Calculations on the recoil ejection of TiCl from the surface of initially bare TiN(100), then modified (added Cl: 5.6 per nm²) (kick along the outward normal to the group TiCl as a whole, which has 5 Ti-N bonds to the surface and whose Ti lies 2.25 Å below the highest atom, 0.71 nm² cell at 0 K, one trajectory after a recoil of 8.294 eV) with r²SCAN molecular dynamics yield a magnetization integrated over the atomic spheres of the TiCl at 157.31 fs of 2.00 μ_B.